VSi2 (Cmcm) was studied in r²SCAN, where its ΔHf equals -0.28 eV atom⁻¹. Measurements on VSi2 (hexagonal, P6222) find a formation enthalpy of -122.2 kJ/mol, or -0.4222 eV/atom (298 K).
HfTi2Sn3B2O9N2 (P312) was studied in r²SCAN, where its total magnetic moment per atom equals 0.00 μB/atom.
CaSc2HfTe6 (C2/m) was studied in r2SCAN+rVV10, where its rigidity modulus equals 14 GPa and its elastic modulus equals 37 GPa.
Within r2SCAN+U, Ba2V3O8 (Pba2) is found to have a D_calc of 4.56 g/cm^3 and an energy above the convex hull of competing phases of 117 meV atom⁻¹.
Y3PdAu (Pmc21) was studied in r²SCAN, where its V/N equals 24.8 Å³/atom.
Within r2SCAN+rVV10, a (20-21)-oriented surface of Na2Cd (P63/mmc) is found to have a work function φ of 2.92 eV.
Within RPBE, Er2Os3Ir (P63/mmc) (remark: −1.22 eV on another face) is found to have a DFT-RPBE adsorption energy E_ads of O of -1.66 eV.
The (001) surface of Cu5O (I4/mmm) (sites: 1) was studied in RPA, on RPBE's structures, where its ΔE_H* (RPA) equals -0.42 eV.
Cs2Cd2AsBr3 (P-4m2) was studied in r2SCAN+rVV10, where its total magnetic moment per atom equals 0.00 μB/atom.
La4Ir2Te (R-3m) was studied in r2SCAN+rVV10, where its ΔHf equals -1.01 eV atom⁻¹.
Within r²SCAN, a (102)-oriented surface of Hf3ZrO8 (I-42m) is found to have a surface energy γ of 1.84 J/m^2.
Ba4Sr5Mn8TiO27 (R3m) was studied in r2SCAN+U, where its V/N equals 13.0 Å³/atom.
Li18Cd11Sn9SbHS39 (P1) was studied in r²SCAN, where its D_calc equals 3.47 g/cm^3.
CaBiO2Cl (I4mm) was studied in HSE06, where its calculated smallest direct gap equals 3.64 eV.
CsSr3Nb8O16 (Pm) was studied in r²SCAN, where its B0 equals 143 GPa.
Within r²SCAN, HfNbTe4 (P2/m) is found to have a D_calc of 7.12 g/cm^3, an energy above the convex hull of competing phases of 51 meV atom⁻¹, an E_coh of 4.37 eV atom⁻¹ and a total DOS at the Fermi energy of 0.43 per eV per atom.
Within r²SCAN, ScAsO3 (Pnma) is found to have a D_calc of 4.68 g/cm^3, an energy above the convex hull of competing phases of 80 meV atom⁻¹ and an E_coh of 5.57 eV atom⁻¹.
MnSbF9 (P-3) was studied in r2SCAN+rVV10, where its rigidity modulus equals 17 GPa and its elastic modulus equals 40 GPa.
Within r²SCAN, Fe2Ni2N (P4/mmm) is found to have a V/N of 10.5 Å³/atom.
Li7AsO2 (Fd-3m) was studied in HSE06, where its calculated smallest direct gap equals 3.33 eV.
H_i in Sc16Sb15Te (Im-3m) was studied in r2SCAN+rVV10, where its Eb of one added H atom equals -0.97 eV, its change in cell volume induced by one extra hydrogen atom equals 2.5 Å³ and its difference in total cell magnetic moment (with minus without one interstitial H atom) equals 0.00 μB.
Within r2SCAN+rVV10, a (0001)-oriented surface of Sc2Hf5S13 (R3) (remark: may be polar) is found to have a surface energy γ of 0.40 J/m^2.
Mg6NiFeO8 (I4/mmm) was studied in r2SCAN+U, where its B0 equals 173 GPa.
RbTl3Ca8CoTa9NbSbO39 (P1) was studied in r²SCAN, where its B0 equals 80 GPa.